{"formula": "BaSrSi", "sg": "Pnma, No. 62", "xc": "r2SCAN shifted to the HSE06 gap", "refractive index n_a at 589 nm": 3.52, "refractive index along the b axis at 589 nm": 3.19, "refractive index n in the crystallographic c direction at λ = 589 nm": 4.10}